Formula & Symmetry & Case & Method & Remark & Result \\
\hline
H2S adsorbed on low-cristobalite SiO2(101) with a surface Si–H density of 4.9 nm⁻² & - & adsorbed without dissociation, 0.61/nm² & HSE06-D3//r²SCAN+rVV10 & not checked against measurements & energy of adsorption, negative when adsorption is favorable -0.26 eV \\
gaseous Hf(MeCp)(NMe2) & - & name: (dimethylamido)(methylcyclopentadienyl)hafnium & r²SCAN-D4//ωB97X-D3(BJ) & not checked against measurements & anion VDE 0.36 eV \\
CdSe & P6_3mc & glide on (10-10) with slip vector 1/3[-12-10], short-spacing cut, adjacent atomic layers separated by 1.25 Å & HSE06 on r²SCAN geometries & not checked against measurements & γ_us (normal and lateral relaxation) 779 mJ/m² \\
F at the Σ3 (112)[1-10] symmetric tilt grain boundary in fcc Al & - & one solute atom per 0.78 nm² & RPBE & the same calculation in r2SCAN missed its lab check & segregation energy at the most stable site, relative to a substitutional site in bulk Al (negative = favorable segregation) -0.47 eV \\